Simulation summary

Formula; System; Functional; H-H distance at the transition state (a bond that the reaction forms) [Å]; Ge-H distance at the transition state (a bond that the reaction breaks, shorter of two) [Å]; Ge-H distance at the transition state (a bond that the reaction breaks, longer of two) [Å]; Lower bound on the transition state's imaginary frequency [cm-1]
H-covered Si(001)-2×1 with unrebonded SB steps; reaction H* + H* → H2(g) (recombinative desorption) at two neighbouring atoms of a step's edge (Ge-H and Ge-H), 4.73 nm² surface cell; r2SCAN+rVV10; 0.79; 2.32; 2.38; 56